compound & space group & functional & result \\
\hline
Mn-Fe-Al compound Mn$_3$FeAl$_4$ & P4/mmm, No. 123 & PBEsol & magnetic moment 0.75 μB per atom \\
Fe5Pt4Co & Pmmm & MACE-MPA-0 (machine-learned potential) & volume 13.6 Å³ per atom \\